DFT results

BeP2 in C2/c, Li substituting for P (site 4 of 5), 1 in 32; HSE06; calculated maximum bandgap in the neighbourhood of the Fermi energy: 1.036 eV; calculated highest occupied to lowest unoccupied eigenvalue gap: 1.036 eV